missing O atom with 2 H atoms added, near the boundary of amorphous Al2O3 on amorphous InGa3Zn2O8, depth in a-Al2O3 = 0.4 Å, relative to interface 2 by DFT-r2SCAN (remark: one site in one model; shallow levels aren't counted; the passivant doesn't stay bonded at the defect; includes a wider rearrangement of the stack) -> stable charge q between the valence and conduction band edges of a-InGa3Zn2O8 4 e